DFT results

Cs1 F6 K1 S1 [P312]; GGA-PBEsol; median photon energy of the optical transitions: 8.310 eV
As1 O16 P2 Sb1 Sc4 [Immm], +2.4% uniaxial strain along [010]; GGA-PBEsol; median photon energy of the optical transitions: 8.188 eV; strain energy Es: 5.286 meV atom⁻¹; applied uniaxial stress (σ > 0 for tension): 6.969 GPa
Mg4 S1 Se2 Te1 [Ama2]; DD-r2SCANH; median photon energy of the optical transitions: 7.694 eV
Cd1 S1 Se1 Sn1 [P2/m], -2.4% biaxial strain in the (001) plane; mBJ; median photon energy of the optical transitions: 3.616 eV
As2 Ba1 Zn2 [P-3m1]; GGA-PBEsol; median photon energy of the optical transitions: 2.857 eV
Au1 Cs5 O2 Se1 [P4/mmm], on the lattice of Cs5AuO2Te; r²SCAN; median photon energy of the optical transitions: 6.247 eV
CO2 [P42/mnm], at 8 GPa; HSE06+D3; median photon energy of the optical transitions: 11.89 eV
Ge1 In2 O5 Sn1 [P3m1]; r2SCAN+rVV10; median photon energy of the optical transitions: 3.531 eV
Al2 Mg3 P4 [C2/c], at 3 GPa; GGA-PBEsol; median photon energy of the optical transitions: 4.250 eV
Rh1 Sn1 Te1 [P21/c]; r²SCAN; median photon energy of the optical transitions: 2.269 eV
Al3 As5 B1 In1 [R3m]; mTASK; median photon energy of the optical transitions: 5.657 eV
Ca3MgS4 [Cmmm]; GGA-PBEsol; median photon energy of the optical transitions: 6.175 eV